{"compound": "alpha-Al2O3", "space_group": "R-3c", "system": "interstitial Mg, charge +2, no free-carrier scattering, 1e20 defects/cm³, averaged over directions", "method": "PBEsol (partly with r²SCAN force constants) + T-matrix and Boltzmann transport", "remark": "the same calculation in r2SCAN missed its lab check on dopants that give free carriers; the defect's scattering is probably a little low", "lattice thermal conductivity at 300 K (with only the defect's force-constant change, as if it had no mass) [W/(m K)]": 30.0}
{"compound": "cubic diamond (C)", "system": "Fe at a substitutional site, neutral, 1e20 defects/cm³", "method": "HSE06 (partly with r²SCAN force constants) + T-matrix and Boltzmann transport", "remark": "the same calculation in r2SCAN missed its lab check; from a small supercell, whose images affect the defect strongly", "mean phonon-defect scattering rate from the mass change alone (4 THz) [ns⁻¹]": 0.67, "mean phonon-defect scattering rate from the mass change alone (6 THz) [ns⁻¹]": 4.9, "mean phonon-defect scattering rate from the mass change alone (8 THz) [ns⁻¹]": 30, "mean phonon-defect scattering rate from the mass change alone (12 THz) [ns⁻¹]": 380, "mean phonon-defect scattering rate from the mass change alone (16 THz) [ns⁻¹]": 95, "mean phonon-defect scattering rate from the mass change alone (24 THz) [ns⁻¹]": 73}
{"compound": "one O atom filling a single Ta vacancy 1.2 Å beneath the Si-terminated (10-12) facet of TaSi₂", "system": "O relaxes off the site", "method": "r²SCAN+rVV10 on rescaled rev-vdW-DF2 geometries", "remark": "the same calculation in rev-vdW-DF2 missed its lab check on pure metals; metastable, as the impurity lies lower away from the site", "substitution energy (O taken from gaseous H2O minus H2, Ta returned to solid Ta) [eV]": 1.76, "segregation energy (from the like site 4.2 Å deep, negative if this site is favored) [eV]": -2.45}
{"compound": "GeAsSe", "space_group": "Pnna, no. 52", "system": "N in an interstitial position", "method": "r²SCAN+rVV10", "distance from the N atom to its nearest neighbour, As (charge +1) [Å]": 1.88, "distance from the N atom to its nearest neighbour, As (charge 0) [Å]": 1.84, "distance from the N atom to its nearest neighbour, Ge (charge -1) [Å]": 1.88}